Calculated properties

r²SCAN+rVV10 gives RbAg2BiCl6 (#146) a shortest Ag–Cl distance of 2.65 Å, a shortest Bi–Cl distance of 2.68 Å and a shortest Rb–Cl distance of 3.18 Å.
r2SCAN meta-GGA predicts that Sc3Ni2In3 (#189) has a shortest Sc–Ni distance of 2.74 Å and a shortest Ni–In distance of 2.80 Å.
r2SCAN meta-GGA predicts that MgAg14Sb (#38) has a minimum Ag–Ag interatomic distance of 2.87 Å, a shortest Ag–Sb distance of 2.92 Å and a shortest Mg–Ag distance of 2.93 Å.
r2SCAN meta-GGA predicts that Ti3Zn2 (#139) has a shortest Ti–Zn distance of 2.77 Å.